First-principles data

O-site Cl in a-La₂O₃ was studied in HSE (remark: this method failed its lab check; a learned potential made the glass; the carrier often lies away from the defect), where its standard deviation of the (+1/0) charge transition level above the VBM across sites equals 0.15 eV and its standard deviation of the (0/-1) charge transition level above the VBM across sites equals 0.05 eV.
amorphous arsenic-sulfur (39 at.% As and 61 at.% S) was studied in r2SCAN+rVV10 (remark: a learned potential made the glass; its conductivities tend to be high), where its Cahill-Pohl minimum thermal conductivity at 300 K equals 0.32 W/m·K, its κ_min (Cahill-Pohl, high-T limit) equals 0.32 W/m·K, its longitudinal sound speed cL equals 2.52 km/s and its transverse elastic wave velocity equals 1.31 km/s.
Within r2SCAN+rVV10, a-Hf₁₅.₆Zr₁₂.₄Y₇.₄O₅₉.₄N₅.₂ (remark: a learned potential made the glass; this method failed its lab check; its conductivities tend to be low) is found to have an Allen-Feldman thermal conductivity at 600 K of 1.03 W/m·K.
amorphous antimony-tellurium-selenium (22 at.% Sb, 59 at.% Te and 19 at.% Se) was studied in r2SCAN+rVV10 (remark: a learned potential made the glass; its conductivities tend to be high), where its Cahill-Pohl minimum thermal conductivity at 300 K equals 0.24 W/m·K, its κ_min (Cahill-Pohl, high-T limit) equals 0.25 W/m·K, its longitudinal sound speed cL equals 2.24 km/s and its transverse elastic wave velocity equals 1.20 km/s.